- RbK4CuO2Se in P4/mmm, No. 123, point defect Ba_{Rb}, 1 in 4: PBEsol+U (remark: doubtful: the moment doesn't fit the electron count, so bands are partly filled on this k-mesh) total magnetic moment per cell 0.750 μB, largest local spin magnetic moment μ_spin 0.039 μB
- InSc3O6 in Cm, No. 8, point defect Zn_{Sc} (site 1 of 3), 11.1% Zn: r2SCAN total magnetic moment per cell 1 μB, largest local spin magnetic moment μ_spin 0.202 μB